Simulation summary

Compound	Symmetry	Functional	Result
orthorhombic intermetallic Sc₂NiPt₂	Immm, #71	r2SCAN	ρλ product along the least favorable axis 17.3 ×10⁻¹⁶ Ω m²; transport spin polarization P_t 4 %
tetragonal intermetallic Ti₂Ni₂Sn	P4/mbm, #127	r2SCAN	ρλ product along the least favorable axis 30.4 ×10⁻¹⁶ Ω m²